Computed values

We ran r2SCAN meta-GGA on Be on Ga's site next to interstitial Li in zinc-blende GaAs (space group F-43m) (charge 0, C3v symmetry, local vibrational mode: the 4th highest of 4) (remark: may depend on the cell's size and k-points) and found that its angle of the mode eigenvector to a ⟨111⟩ axis at the defect's lithium atom is 0 °.